Calculated properties

Zn6S3Te2Se [P31m, No. 157] by DFT (PBEsol) => reciprocal of the direction-averaged inverse hole effective mass 0.250 m_e
Sn3Si3CGe5 [P3m1] by SCAN => DOS near E_F (about ±0.4 eV) 0.098 states/eV per atom